{"compound": "Ga0.75Sc0.25N, layered hexagonal, buckling suppressed by constraint, B dopant on 16.7% of cation sites", "system": "no applied stress, one SQS realization with cell contents Ga28Sc12B8N48", "method": "DFT (LDA)", "remark": "the same calculation in HSE06 missed its lab check", "calculated energy band gap (counting any defect levels) [eV]": 1.89}
{"compound": "Pca2₁ Hf0.25Zr0.75O2 with 3.12% Ca on cation sites, compensated by vacancies on 1.56% of O sites", "system": "no applied stress, one SQS realization with cell contents Zr24Hf7CaO63", "method": "DFT-r2SCAN", "remark": "not checked against measurements", "unit-cell dimension a [Å]": 5.280, "b-axis lattice parameter [Å]": 5.066, "cell length c [Å]": 5.108}
{"compound": "Al0.67Sc0.33N, layered hexagonal, buckling suppressed by constraint, Gd dopant on 12.5% of cation sites", "system": "no applied stress, one SQS realization with cell contents Al26Sc16Gd6N48", "method": "DFT (LDA)", "remark": "not checked against measurements", "unit-cell dimension a [Å]": 3.492, "cell length c [Å]": 4.390}
{"compound": "Rh(acac)2 adsorbed on Al/Rh-terminated RhAl(110)", "system": "acac: acetylacetonate", "method": "rev-vdW-DF2", "maximum C-C bond length within the adsorbate [Å]": 1.53, "max. Rh-O bond length (adsorbate) [Å]": 2.21, "max. C-O bond length (adsorbate) [Å]": 1.45, "r(Rh–C) within the adsorbate [Å]": 2.10}
{"compound": "Ge–Si oxidation by HO2⁻(aq) in SiGe modeled as the Ge(SiH3)(OH)2-SiH3 cluster", "system": "with 4 extra water molecules treated explicitly, 1 mol L⁻¹ etchant, oxidation via a multistep mechanism", "method": "B3LYP-D4/C-PCM", "remark": "this method missed its lab check; ωB97M-V's barriers for Ge and SiGe are far above those from measured etch rates", "free energy rise between the two structures that determine the ωB97M-V barrier (25 °C) [kJ mol⁻¹]": 9.9}
{"compound": "free pair of neutral technetium and tin atoms", "system": "lowest-energy state found, zero impact parameter, as a function of c.m. collision energy", "method": "scalar-relativistic MP2", "remark": "not checked against measurements", "internuclear separation at closest approach for E = 10 eV [Å]": 1.725, "internuclear separation at closest approach for E = 100 eV [Å]": 1.208}
{"compound": "β-ZrF4 (100) surface", "system": "reaction Zr(CH3)* + F* + Al(CH3)3(g) → Zr(CH3)2* + AlF(CH3)2(g) at a top Zr atom (originally bonded to 6 F), surface unit cell of 1.54 nm²", "method": "rev-vdW-DF2//r²SCAN+rVV10", "remark": "not checked against measurements", "ligand-uptake reaction energy [eV]": 0.44}
{"compound": "gas-phase dissociation SiF2(NMe2)⁺ → SiF2⁺ + NMe2", "method": "ωB97M-V//ωB97X-D3(BJ)", "remark": "not checked against measurements", "dissociation energy at 0 K [eV]": 5.64}
{"compound": "CrB-type HfPt", "system": "r2SCAN-relaxed structure, a < c < b", "method": "DFT-PBEsol", "remark": "the lattice has imaginary phonons at 295 K in one or more functionals", "specific Sharvin conductance, (111) plane [×10¹⁵ S/m²]": 0.486}
{"compound": "Pca2₁ HfO2 with 3.12% Ba on cation sites, compensated by vacancies on 1.56% of O sites", "system": "(111) film biaxially strained by +3%, one Hf31BaO63 SQS, P reversal in 32 f.u., lowest path found, path unconstrained", "method": "DFT-r2SCAN", "remark": "not checked against measurements; the path passes a structure below both polar states", "activation barrier for ferroelectric switching [meV per formula unit]": 16.6}
{"compound": "amorphous In-Ga-Zn oxide (In:Ga:Zn = 1:2:1)", "system": "O atom (bonded to 2 In and 1 Ga at 1.80 to 2.15 Å), defect-free, quenched sample 1", "method": "DFT-r2SCAN", "remark": "such values missed their lab check; a learned potential made the glass", "¹⁷O quadrupole coupling constant (C_Q) [MHz]": 5.56, "ηQ": 0.87}
{"compound": "indium gallium zinc oxide", "space_group": "#160", "system": "Er incorporated on the In sublattice", "method": "DD-RSH-CAM", "remark": "not converged with the cell's size; the carriers may be the host's own; a charge may not be stable", "zero-phonon line (ZPL) for electron capture at q = +1 [eV]": 3.36, "relaxation energy E_rel (electron capture, initial charge +1) [eV]": 1.34, "mean energy of the phonons coupled to electron capture by a center of charge +1 [meV]": 40, "lower bound on the electron–phonon coupling strength (Huang–Rhys S) for electron capture at defect charge +1": 33.6, "classical NMP barrier (e⁻ capture, initial charge state +1) [eV]": 0.76, "PL peak position for radiative electron capture by the +1 charge state [eV]": 2.02}
{"compound": "decomposition of surface-bound Ru(OH) to Ru* and OH* on Al-terminated RuAl (100)", "method": "optB88-vdW//rev-vdW-DF2", "remark": "the same calculation in rev-vdW-DF2 missed its lab check", "activation barrier relative to the adsorbed reactant [eV]": 0.15}
{"compound": "gaseous Al(C2H5)3", "method": "ωB97M-V//r²SCAN+rVV10", "remark": "only r2SCAN+rVV10 has a lab check's verdict", "dimerisation energy per dimer, negative if bound [eV]": -1.00}
{"compound": "hydroxylated monoclinic ZrO2(-111), with 4.5 bridging OH per nm²", "system": "reaction Ru(dmbd)(CO)3 → RuC9H10O3* (in which its C bonds to the surface's O; Ru(dmbd)(CO)3 = tricarbonyl(2,3-dimethylbutadiene)ruthenium), 1.33 nm² cell", "method": "r²SCAN+rVV10", "remark": "not checked against measurements", "ΔE_rxn (separated reactants → adsorbed products, surface annealed) [eV]": -0.84}
{"compound": "a single Cu adatom on two layers of pseudomorphic Pd on W(110)", "method": "RPBE", "remark": "not checked against measurements; probably depends on the cell's size; the added element's arrangement is assumed", "adatom–substrate atom exchange barrier [eV]": 0.977}
{"compound": "the gas-phase dissociative electron attachment e⁻ + MoMe3 → MoMe2 + CH3⁻", "method": "CCSD(T)//ωB97X-D3(BJ)", "remark": "not checked against measurements", "thermodynamic threshold (T = 0 K) [eV]": 2.43}
{"compound": "4H-silicon carbide", "system": "complex formed by substitutional F on the C site and a Si-site vacancy (FC–VSi), 4H polytype, charge -2, spin 1/2, on the hexagonal site of Si and the quasi-cubic site of C, about C1 symmetry, nucleus: C with 3 Si at 1.79 to 1.80 Å, 3.38 Å from the atom with the most spin", "method": "r²SCAN on HSE06 geometries", "atomic spin population (Voronoi partitioning) [electrons]": 0.057}
{"compound": "N on O's site in amorphous In-Ga-Zn oxide (In:Ga:Zn = 1:3:2)", "system": "at an O site originally bonded to Ga at 1.84 Å, Zn at 1.98 Å, Ga at 2.01 Å, Zn at 2.16 Å", "method": "DFT-r2SCAN", "remark": "a learned potential made the glass; not checked against measurements, and a related check on crystals missed; one site in one model", "charge-state transition level (+/-) referenced to the VBM [eV]": 0.87}
{"compound": "(0001) face of beta-Si3N4 carrying 6.0 NH2 sites and 6.0 NH sites per nm²", "system": "band of the antisymmetric C-H stretch of CH3 bonded to N (the highest in wavenumber of 3 such; one mode per cell) at the reacting site after the step N-H* + HfCp(NMe2)3 → N-Hf(C5H5)(NMe2)2* + HNMe2, 1.5 nm² supercell", "method": "DFT-PBEsol", "remark": "the product may have lower forms", "average length of the bonds undergoing the stretching vibration [Å]": 1.102}
{"compound": "gas-phase reaction CrCp2 + H2O → CrCp(OH) + CpH", "method": "transition-state theory on r²SCAN-D4//PBE0-D3(BJ)", "remark": "not checked against measurements; the saddle lies below the separated products; a ground state's spin is unsure; the products need a change of spin; the barrier from the reactants' complex may be much higher", "base-10 logarithm of the per-molecule reaction rate in s⁻¹ at 200 °C and p(co-reactant) = 100 Pa": -9.5, "base-10 logarithm of the per-molecule reaction rate in s⁻¹ at 300 °C and p(co-reactant) = 100 Pa": -7.4, "base-10 logarithm of the per-molecule reaction rate in s⁻¹ at 400 °C and p(co-reactant) = 100 Pa": -5.9}
{"compound": "first intermediate in the cleavage of the Si–O bond of the SiO2 cluster model Si(OH)2F-OSiH3 by NH3 in aqueous solution", "system": "3 further explicit waters, etchant at 1 mol/L, associative path; at this point: adduct", "method": "ωB97M-V/SMD//B3LYP-D4", "Wiberg bond order between the central Si and the leaving O": 0.67, "charge of the central Si in Knizia's intrinsic atomic orbital scheme [e]": 1.90, "charge of the departing O atom in the intrinsic atomic orbital basis [e]": -1.03, "WBI of the newly formed Si–N bond": 0.42}
{"compound": "amorphous Ga-Zn oxide (Ga:Zn = 1:5)", "system": "Zn atom (bonded to 4 O; 3.88 Å from the defect) (the lower in coupling of 2 such) at an O vacancy holding one H (charge -1; as H on metal; the missing O was bonded to 4 Zn; nearest metals Zn at 1.8 Å, Zn at 1.8 Å, Zn at 2.2 Å, Zn at 2.7 Å and Zn at 3.3 Å)", "method": "DFT-r2SCAN", "remark": "such values missed their lab check; a learned potential made the glass; metals trap two of the electrons, and in HSE06 such forms are almost never as stable as charge +1", "⁶⁷Zn quadrupole coupling constant (C_Q) [MHz]": -14.0, "ηQ": 0.62}
{"compound": "gaseous GeF(NH2)2", "system": "name: diamidofluorogermanium", "method": "PBE0-D3(BJ)//ωB97X-D3(BJ)", "remark": "not checked against measurements", "ionization energy without geometry relaxation [eV]": 8.59, "IP_ad [eV]": 7.12, "vertical electron affinity (VEA) [eV]": 1.27, "adiabatic electron affinity (AEA) [eV]": 2.02, "vertical detachment energy (VDE) of the anion [eV]": 2.87}